Simulation summary

HSE06 predicts that Br3 Rb2 Tl1(010) surface in No. 71 (10.1 Å thick) has an E_vac − E_CBM of 1.4 eV.

r2SCAN predicts that a neutral F interstitial in Cs2OsO2F4 in C2/m (36-atom cell) has a maximum host-atom displacement of 2.697 Å.